DFT results

compound  system  theory  remark  solution energy E_sol (gas-phase reference, negative = bound) [eV]
densified amorphous SiO2 network  one H2O molecule, guest in the most stable position of one cell, its centre 2.16 Å from the nearest atom of the empty glass, nearest guest–host pair H–O at 1.71 Å  rev-vdW-DF2 on r2SCAN+rVV10 geometries  not checked against measurements; the glass is a bond-switching model  -0.49